Simulation summary

- TlNO₂ (thallous nitrite) (space group P3₁21), (101̄0) surface, 6.4 Å thick: hybrid DFT (HSE06) calculated smallest direct gap 3.280 eV
- IrGe4 (space group P3121), Au substituting for Ir, 1 in 6: DFT-PBEsol substitution energy 1.5 eV
- La₃In₂Ga (space group P3̄m1): DFT-PBEsol volume 28 Å³/atom
- Li2PbSnS2Se2 (space group C2), neutral S vacancy, 32-atom cell: hybrid DFT (HSE06) calculated widest gap near the Fermi level 2.306 eV, calculated gap between filled and empty levels 2.306 eV
- YRu₂GeP (space group I4mm), neutral yttrium monovacancy, 25-atom simulation cell: DFT (r2SCAN) density of states within about 0.4 eV of the Fermi level 0.409 states/eV per atom
- Pd₂SbTe₃ (space group P3̄), substitutional tin on the antimony site, 1-in-6 replacement: DFT-PBEsol density of states within about 0.4 eV of the Fermi level 0.455 states/eV per atom
- Ti3RhPt2 (space group P4/mmm): DFT-PBEsol density of states within about 0.4 eV of the Fermi level 1.029 states/eV per atom, shear modulus (Hill average) 78.12 GPa, Young's modulus (Hill average) 208.9 GPa, elastic constant C11 326.2 GPa, elastic constant C12 140.3 GPa, elastic constant C13 162.6 GPa
- Ti₄AuAg (space group P4/mmm), neutral titanium monovacancy (next to 4 Ag and 8 Ti), 24-atom cell, chemical potentials of the pure elements: PET-MAD-S 1.6 (machine-learned potential) formation energy 2.6 eV
- InGa₂Al₃Sb₆ (space group Pm): hybrid DFT (HSE06) calculated widest gap near the Fermi level 1.250 eV, calculated gap between filled and empty levels 1.250 eV
- SrCu2GeS4 (space group P3221): DD-r²SCANH calculated widest gap near the Fermi level 2.553 eV, calculated gap between filled and empty levels 2.553 eV [experiment: SrCu2GeS4 (trigonal): band gap 2.8 eV]
- Ag2TeI4 (space group I4/m), (100) surface, 8.0 Å film: DFT-PBEsol calculated band gap 1.2 eV
- HfZr2C3 (space group P-3m1), (10-10) surface, 5.7 Å film: DFT (r2SCAN) work function 3.8 eV
- LiSnBr₃ (space group Cmc2₁), sheet, 2-layer stack: r²SCAN+rVV10 electron effective mass 0.58 m_e
- Ge13C (space group I-4m2), Ga substituting for Ge (site 4 of 7), 1 in 26: PET-OMat-S (machine-learned potential) substitution energy 0.2 eV
- Sc₂NiAl (1 1 0) surface (space group P4/mmm), 4.5 Å thick: SevenNet-0 (machine-learned potential) surface energy 1.2 J/m2
- rock salt zinc monoxide, substitutional cadmium on the zinc site, 1-in-16 replacement: DFT-PBEsol substitution energy 1.0 eV